InGaZnO4 with an amorphous structure, Zn atom (with a share of the trapped electrons; neighbours O at 1.96, 2.00 and 2.18 Å; nearest metal Zn at 2.55 Å; 4.4 Å from the defect) at an O vacancy holding one H (charge -1; as H on metal; the missing O was bonded to 1 In, 2 Ga and 1 Zn; nearest metals Ga at 1.8 Å, Ga at 2.1 Å, In at 2.3 Å, Zn at 2.4 Å and In at 3.7 Å) | r²SCAN (remark: a learned potential made the glass; metals trap two of the electrons, and in HSE06 such forms are almost never as stable as charge +1) | change in atomic-sphere s occupancy Δns (same atom, with the defect minus without): 0.05